Computed values

cubic AuPRu (F4̄3m, #216) / PBEsol / calculated E_gap: 0.00 eV
hexagonal Ag₄PtSr (P6̄m2, #187) / HSE06 / calculated E_gap: 0.00 eV
ScPt2Ni (I4/mmm) / r2SCAN / calculated E_gap: 0.00 eV
triclinic HfPtS₄ (P1, #1), at 1.5 GPa / HSE06+D3(BJ) / calculated E_gap: 1.60 eV
rhombohedral AuIn₃Zr₂ (R3̄m, #166), on the lattice of Zr2AuAl3 / HSE12 / calculated E_gap: 0.00 eV
monoclinic As₂Ge₃Sb (C2/m, #12), -1.5% biaxial strain in the (001) plane / PBEsol+D3 (remark: doubtful: it relaxed to a cell whose proportions differ from the given one's by over 8%) / calculated E_gap: 0.00 eV
KAgH3 (I4/mmm) / MS1 / calculated E_gap: 0.83 eV
hexagonal CoCu₆Pt (P6̄m2, #187) / LDA / calculated E_gap: 0.00 eV
tetragonal Pb₂GeO₄ (lead orthogermanate) (I4/mmm, #139) / DD-RSH-CAM / calculated E_gap: 2.91 eV
trigonal MgPb₅Se₃Te₃ (P3m1, #156) / r2SCAN / calculated E_gap: 0.72 eV
tetragonal PbSn₂Te₅Zn₂ (I4mm, #107) / HSE06 / calculated E_gap: 0.00 eV
orthorhombic FeO₄Zn₃ (Amm2, #38), spins up-up-down / PBEsol+U / calculated E_gap: 0.66 eV